Computed values

crystal  space group  case  functional  volume [Å³/atom]
Ga2NP  #156  at a pressure of 10 GPa  DFT (PBEsol)  14.4
cadmium orthosilicate (Cd2SiO4)  #122  -  r2SCAN meta-GGA  13.8
Bi3Se4Br  C2/m  -0.8% uniaxial strain along [010]  GFN1-xTB (tight binding)  25.1
BiBaHg  #187  -  PET-MAD-S 1.6 (machine-learned potential)  36.2
PbAuPr  #194  -  DFT (PBE)  26.8
In2Al2PBi3  #25  -  PET-MAD-S 1.6 (machine-learned potential)  31.7
Ge2SSe  Pmn21  -  rev-vdW-DF2  22.3
AlVO3  #161  ferromagnetic configuration  DFT (PBE)  9.5
Sc2YN3  #71  -0.5% strain applied along the [100] axis  r2SCAN meta-GGA  12.5
Ga2InP3  P3m1  -  DFT (PBEsol)  21.8
Ge5C7  #8  -  DFT (PBEsol)  12.2
HfPdO3  #148  -  DFT (PBE)  12.9